Computed values

According to rev-vdW-DF2, the formation of surface-bound C₆H₆ and H from adsorbed cyclo[CH₂CHCHCHCHCH] on Ru(10-11) (remark: this method missed its lab check; the saddle is mainly another motion than the bond's breaking) has a reaction barrier measured from the adsorbed reactant of 0.26 eV.